Simulation summary

AlH2(hexafluoroacetylacetonate) adsorbed on Ru(0001), hfac: hexafluoroacetylacetonate | rev-vdW-DF2 (remark: some starts fell apart, so it may be short-lived) | shortest bond from adsorbate Al to surface Ru: 2.65 Å | shortest bond from adsorbate H to surface Ru: 1.66 Å | shortest bond from adsorbate O to surface Ru: 2.10 Å | shortest bond from adsorbate C to surface Ru: 2.18 Å | longest Al-H bond length within the adsorbate: 2.00 Å | Al-O bond length within the adsorbate: 1.86 Å
AlEt3 adsorbed on bare RuAl(110), associative (non-dissociative) adsorption at 1.00 nm⁻² | rev-vdW-DF2 | shortest bond from adsorbate Al to surface Ru: 2.51 Å